DFT results

## zinc-blende GeSi (F-43m), interstitial Na, in the growth that favours it most, with chemical potentials relative to the elements of -0.42 eV for Na
r2SCAN with HSE06 band edges + a hydrogenic model with r2SCAN's band mass results
remark: a lower state may be missing; not checked against measurements
defect formation energy of the 0 charge state for E$_{F}$ at the valence band edge: 2.34 eV

## gaseous Rh(MeCp)(C2H4), name: (ethylene)(methylcyclopentadienyl)rhodium
ωB97M-V//ωB97X-D3(BJ) results
spin multiplicity of the lowest electronic state: 1